When platinum on the silicon site in quartz (SiO2) in P3221 (ground-state structure at each charge state q) is calculated with DD-r²SCAN (remark: the spin is unsure; the supercell may bias an open shell's anisotropy; not checked against measurements), the minimum principal component of the elastic dipole tensor, charge state +1, Fermi level at the valence band maximum (positive for expansion) is -6.5 eV, the P2 (principal elastic dipole components ordered P1 ≤ P2 ≤ P3, positive = expansive), q = +1, EF = E_VBM is 0.1 eV and the largest principal value of the elastic dipole tensor in charge state +1 with the Fermi level at the VBM (positive for lattice expansion) is 7.3 eV.
We ran r²SCAN on manganese on the hafnium site in ordered Hf0.5Zr0.5O2 in Pc (atomically ordered alloy, global-minimum geometry for each charge state q) (remark: the supercell may bias an open shell's anisotropy; not checked against measurements) and found that its minimum principal component of the elastic dipole tensor, charge state -2, Fermi level at the valence band maximum (positive for expansion) is 1.4 eV, its P2 (principal elastic dipole components ordered P1 ≤ P2 ≤ P3, positive = expansive), q = -2, EF = E_VBM is 8.3 eV and its largest principal value of the elastic dipole tensor in charge state -2 with the Fermi level at the VBM (positive for lattice expansion) is 8.5 eV.